First-principles data

MnGa2S4 [I-4] by HSE (remark: without scattering by spins) -> κL along a at 300 K (HSE06, BTE) 10.28 W/(m·K), b-axis lattice thermal conductivity at 300 K (HSE06, phonon BTE) 10.28 W/(m·K), component of the lattice thermal conductivity tensor along c at 300 K (DFT-HSE06, BTE) 14.79 W/(m·K), average lattice thermal conductivity without isotope scattering at 300 K from the Boltzmann transport equation using HSE06 11.92 W/(m·K), lattice thermal conductivity along the most conductive direction at 300 K from the Boltzmann transport equation with HSE06 14.79 W/(m·K)
hexagonal Ru7B3 [P63mc] by the RPA on the rivals' mixture (on r²SCAN's orbitals) -> RPA energy relative to competing phases 66 meV per atom
TbCu3S3 [R-3] by r²SCAN -> theoretical density 6.04 g/cm^3, decomposition energy ΔEd (compound minus competing phases) 0 meV per atom [experiment: TbCu3S3 (trigonal, P-3): density 5.86 g/cm³ (X-ray density)]
orthorhombic VAl2O5 [Cmcm], (110) surface by r²SCAN -> surface energy per unit area 1.15 J/m²